## baddeleyite-type HfO₂, Cd substituting for Hf, total magnetization (μB): 1 for q = +1, 0 for q = 0
DD-r²SCAN results
remark: the same atoms are lower as another defect
donor level (+/0) above E_v: 1.12 eV
donor level (+/0) below E_c: 5.46 eV